Simulation summary

| compound | system | method | remark | result |
|---|---|---|---|---|
| unmodified Cu2O (111) surface | ordered monolayer of the alcohol C8H18O (R-OH → RO* + H*, R = octyl, H* on a surface anion), 4.84 molecules per square nanometre, with 3 in the computational cell | rev-vdW-DF2 | a non-stoichiometric surface may be more stable; not every molecule is bonded to the surface; protons moved, so the layer isn't quite the equation's product; includes a rearrangement of the surface | no. of gauche bonds in tails 0 per cell; mean number of surface anchoring bonds 0.67 per molecule; mean O_ads–Cu_surf bond length 1.94 Å |
| unmodified TiN (100) surface | ordered monolayer of the phosphonic acid C8H19O3P (R-PO(OH)2 → RPO3H* + ½ H2, R = octyl), 3.74 molecules per square nanometre, with 1 in the computational cell | rev-vdW-DF2 | - | no. of gauche bonds in tails 0 per cell; mean number of surface anchoring bonds 2 per molecule; mean O_ads–Ti_surf bond length 2.07 Å |
| α-cristobalite SiO2(101) surface with 4.9 single silanol groups per nm² | ordered monolayer of the silanetriol C12H25F3O3Si (O-H* + R-Si(OH)3 → O-Si(OH)2R* + H2O, R = 12,12,12-trifluorododecyl), 4.9 molecules per square nanometre, with 2 in the computational cell | rev-vdW-DF2 | the silanes aren't cross-linked | no. of gauche bonds in tails 0 per cell; mean number of surface anchoring bonds 1 per molecule; mean Si_ads–O_surf bond length 1.66 Å |
| hydroxyl-terminated α-Al2O3(0001) (bridging OH, 15.3 nm⁻²) | ordered monolayer of the silanetriol C12H25F3O3Si (O-H* + R-Si(OH)3 → O-Si(OH)2R* + H2O, R = 12,12,12-trifluorododecyl), 3.41 molecules per square nanometre, with 2 in the computational cell | rev-vdW-DF2 | the silanes aren't cross-linked | no. of gauche bonds in tails 0 per cell; mean number of surface anchoring bonds 1 per molecule; mean Si_ads–O_surf bond length 1.68 Å |
| bare Ag(111) | ordered monolayer of the carboxylic acid C5H10O2 (R-COOH → RCOO* + ½ H2, R = butyl), 3.97 molecules per nm², 2 per cell | rev-vdW-DF2 | - | no. of gauche bonds in tails 0 per cell; mean number of surface anchoring bonds 2.5 per molecule; mean O_ads–Ag_surf bond length 2.31 Å |
| pristine (0001) facet of Ru | ordered monolayer of the sulfonic acid C4H10O3S (R-SO3H → RSO3* + ½ H2, R = butyl), 3.17 molecules per square nanometre, with 1 in the computational cell | rev-vdW-DF2 | - | no. of gauche bonds in tails 0 per cell; mean number of surface anchoring bonds 3 per molecule; mean O_ads–Ru_surf bond length 2.21 Å |
| bare Ta(110) | ordered monolayer of the thiol C8H18S (R-SH → RS* + ½ H2, R = octyl), 5.21 molecules per nm², 2 per cell | rev-vdW-DF2 | - | no. of gauche bonds in tails 0 per cell; mean number of surface anchoring bonds 3.5 per molecule; mean S_ads–Ta_surf bond length 2.53 Å |
| pristine (110) facet of W | ordered monolayer of the thiol C12H26S (R-SH → RS* + ½ H2, R = dodecyl), 3.54 molecules per square nanometre, with 1 in the computational cell | rev-vdW-DF2 | - | no. of gauche bonds in tails 0 per cell; mean number of surface anchoring bonds 3 per molecule; mean S_ads–W_surf bond length 2.49 Å |
| bare Pt(111) | ordered monolayer of the thiol C8H18S (R-SH → RS* + ½ H2, R = octyl), 3.75 molecules per nm², 1 per cell | rev-vdW-DF2 | - | no. of gauche bonds in tails 0 per cell; mean number of surface anchoring bonds 3 per molecule; mean S_ads–Pt_surf bond length 2.51 Å |
| bare Cu(111) | ordered monolayer of the carboxylic acid C12H25NO2 (R-COOH → RCOO* + ½ H2, R = 11-aminoundecyl), 4.55 molecules per nm², 1 per cell | rev-vdW-DF2 | - | no. of gauche bonds in tails 0 per cell; mean number of surface anchoring bonds 2 per molecule; mean O_ads–Cu_surf bond length 1.99 Å |
| H–Si(111) (one H on each surface Si) | ordered monolayer of the alkyne C12H5F17 (Si-H* + R-C≡CH → Si-CH=CHR*, R = 1H,1H,2H,2H-perfluorodecyl), 2.23 molecules per square nanometre, with 2 in the computational cell | rev-vdW-DF2 | - | no. of gauche bonds in tails 1 per cell; mean number of surface anchoring bonds 1 per molecule; mean C_ads–Si_surf bond length 1.88 Å |
| pristine (111) facet of Au | ordered monolayer of the alkyne C20H38 (R-C≡CH → RCC* + ½ H2, R = octadecyl), 4.58 molecules per square nanometre, with 1 in the computational cell | rev-vdW-DF2 | without the herringbone reconstruction | no. of gauche bonds in tails 0 per cell; mean number of surface anchoring bonds 3 per molecule; mean C_ads–Au_surf bond length 2.28 Å |
| pristine (110) facet of Mo | ordered monolayer of the alkyne C20H38 (R-C≡CH → RCC* + ½ H2, R = octadecyl), 4.09 molecules per square nanometre, with 2 in the computational cell | rev-vdW-DF2 | - | no. of gauche bonds in tails 0 per cell; mean number of surface anchoring bonds 6 per molecule; mean C_ads–Mo_surf bond length 2.22 Å |
| bare rutile TiO2(110) | ordered monolayer of the thiol C12H26S (R-SH → RS* + H*, R = dodecyl, H* on a surface anion), 5.23 molecules per square nanometre, with 2 in the computational cell | rev-vdW-DF2 | sensitive to the slab's thickness; not every molecule is bonded to the surface; protons moved, so the layer isn't quite the equation's product | no. of gauche bonds in tails 0 per cell; mean number of surface anchoring bonds 0.5 per molecule; length of the bond between the molecule's sulfur atom and the surface titanium atom 2.39 Å |
| bare rutile SnO2(110) | ordered monolayer of the thiol C8H18S (R-SH → RS* + H*, R = octyl, H* on a surface anion), 3.11 molecules per square nanometre, with 2 in the computational cell | rev-vdW-DF2 | sensitive to the slab's thickness | no. of gauche bonds in tails 0 per cell; mean number of surface anchoring bonds 1 per molecule; mean S_ads–Sn_surf bond length 2.51 Å |
| pristine (111) facet of Rh | ordered monolayer of the thiol C8H18S (R-SH → RS* + ½ H2, R = octyl), 4.02 molecules per square nanometre, with 1 in the computational cell | rev-vdW-DF2 | - | no. of gauche bonds in tails 0 per cell; mean number of surface anchoring bonds 3 per molecule; mean S_ads–Rh_surf bond length 2.50 Å |